Simulation summary

According to DFT-r2SCAN, the tetragonal (P42/nmc) phase of Hf0.5Zr0.5O2 doped with Yb on 12.5% of cation sites, with 3.12% of the O sites vacant for charge compensation (stress-free, one quasi-random Hf14Zr14Yb4O62 cell) (remark: the same calculation in r2SCAN+rVV10 missed its lab check) has an energy relative to the polar Pca21 phase of -6.1 meV per formula unit.